amorphous mixed oxide of indium, gallium and zinc in the atomic proportions 2:1:3, Zn atom (bonded to 4 O; 3.65 Å from the defect) at an O vacancy holding one H (charge +1; as H on metal; the missing O was bonded to 1 In and 2 Zn; nearest metals Zn at 1.8 Å, In at 2.0 Å, Zn at 2.6 Å, Zn at 3.4 Å and Zn at 3.4 Å) by r²SCAN (remark: not checked against measurements; a learned potential made the glass; without the cell's charged background, about 0.2 eV higher per unit of positive charge; with the core hole its sign may differ) => Zn 1s binding energy shift in the initial-state approximation, relative to the Zn mean in the pristine film -0.14 eV, initial-state chemical shift of the Zn 1s XPS binding energy from the same atom's defect-free value -0.03 eV
a-In-Zn-O (cation ratio In:Zn = 1:2), Zn atom (bonded to 4 O; 3.24 Å from the defect) at interstitial H (charge -1; as H on metal; nearest metals Zn at 1.6 Å, Zn at 1.7 Å, Zn at 3.2 Å, Zn at 3.2 Å and Zn at 3.2 Å) by r²SCAN (remark: not checked against measurements; a learned potential made the glass; usually not the lowest form at this charge; without the cell's charged background, about 0.2 eV higher per unit of positive charge; with the core hole its sign may differ) => Zn 1s binding energy shift in the initial-state approximation, relative to the Zn mean in the pristine film -0.04 eV, initial-state chemical shift of the Zn 1s XPS binding energy from the same atom's defect-free value -0.03 eV
a-Ga-Zn-O (cation ratio Ga:Zn = 1:5), Zn atom (bonded to 3 O; to 4 O without the defect; 2.28 Å from the defect) at an O vacancy with one H 2.8 Å away (charge -1; as H on metal; the missing O was bonded to 1 Ga and 2 Zn; the metals nearest to the vacant site are Zn at 1.5 Å, Ga at 1.6 Å, Zn at 1.9 Å, Zn at 3.2 Å and Zn at 3.5 Å) by r²SCAN (remark: not checked against measurements; a learned potential made the glass; metals trap two of the electrons, and in HSE06 such forms are almost never as stable as charge +1; without the cell's charged background, about 0.2 eV higher per unit of positive charge; with the core hole its sign may differ) => Zn 1s binding energy shift in the initial-state approximation, relative to the Zn mean in the pristine film 0.68 eV, initial-state chemical shift of the Zn 1s XPS binding energy from the same atom's defect-free value 0.27 eV
amorphous In-Zn oxide (In:Zn = 1:5), Zn atom (bonded to 3 O and 1 H; to 3 O without the defect; 1.68 Å from the defect) at interstitial H (charge -1; as H on metal; nearest metals Zn at 1.7 Å, Zn at 1.7 Å, Zn at 2.9 Å, Zn at 3.1 Å and Zn at 3.2 Å) by r²SCAN (remark: not checked against measurements; a learned potential made the glass; usually not the lowest form at this charge; without the cell's charged background, about 0.2 eV higher per unit of positive charge; with the core hole its sign may differ) => Zn 1s binding energy shift in the initial-state approximation, relative to the Zn mean in the pristine film 0.14 eV, initial-state chemical shift of the Zn 1s XPS binding energy from the same atom's defect-free value -0.51 eV
amorphous mixed oxide of indium, gallium and zinc in the atomic proportions 1:3:6, Zn atom (bonded to 4 O; 3.13 Å from the defect) at an O vacancy (charge +2; the missing O was bonded to 3 In and 1 Zn; nearest metals Zn at 2.4 Å, In at 2.4 Å, In at 2.5 Å, In at 2.7 Å and In at 2.9 Å) by r²SCAN (remark: not checked against measurements; a learned potential made the glass; includes a lasting rearrangement of the glass; without the cell's charged background, about 0.2 eV higher per unit of positive charge; with the core hole its sign may differ) => Zn 1s binding energy shift in the initial-state approximation, relative to the Zn mean in the pristine film 0.08 eV, initial-state chemical shift of the Zn 1s XPS binding energy from the same atom's defect-free value -0.07 eV
a-In-Zn-O (cation ratio In:Zn = 1:3), Zn atom (neighbours O at 1.89, 1.93, 1.96 and 2.06 Å; nearest metal Zn at 2.68 Å; 2.51 Å from the defect) at interstitial H (charge +1; as a hydroxyl; nearest metals Zn at 2.3 Å, Zn at 2.5 Å, Zn at 2.5 Å, Zn at 2.5 Å and In at 2.6 Å) by r²SCAN (remark: not checked against measurements; a learned potential made the glass; without the cell's charged background, about 0.2 eV higher per unit of positive charge; with the core hole its sign may differ) => Zn 1s binding energy shift in the initial-state approximation, relative to the Zn mean in the pristine film 0.31 eV, initial-state chemical shift of the Zn 1s XPS binding energy from the same atom's defect-free value 0.61 eV
amorphous mixed oxide of indium, gallium and zinc in the atomic proportions 1:1:4, Zn atom (bonded to 4 O; 3.58 Å from the defect) at interstitial H (charge -1; as a hydroxyl; nearest metals Zn at 2.5 Å, Zn at 2.7 Å, Zn at 2.8 Å, Zn at 2.8 Å and Ga at 3.0 Å) by r²SCAN (remark: not checked against measurements; a learned potential made the glass; metals trap two of the electrons, and in HSE06 such forms are almost never as stable as charge +1; without the cell's charged background, about 0.2 eV higher per unit of positive charge; with the core hole its sign may differ) => Zn 1s binding energy shift in the initial-state approximation, relative to the Zn mean in the pristine film 0.25 eV, initial-state chemical shift of the Zn 1s XPS binding energy from the same atom's defect-free value 0.11 eV
a-Ga-Zn-O (cation ratio Ga:Zn = 1:1), Zn atom (neighbours O at 1.95, 1.99, 2.00 and 2.24 Å; nearest metal Zn at 2.76 Å; 3.96 Å from the defect) at an O vacancy (charge +2; the missing O was bonded to 2 Ga and 2 Zn; nearest metals Ga at 1.9 Å, Zn at 2.2 Å, Zn at 2.3 Å, Ga at 3.3 Å and Zn at 3.6 Å) by r²SCAN (remark: not checked against measurements; a learned potential made the glass; includes a lasting rearrangement of the glass; without the cell's charged background, about 0.2 eV higher per unit of positive charge; with the core hole its sign may differ) => Zn 1s binding energy shift in the initial-state approximation, relative to the Zn mean in the pristine film 0.96 eV, initial-state chemical shift of the Zn 1s XPS binding energy from the same atom's defect-free value 0.69 eV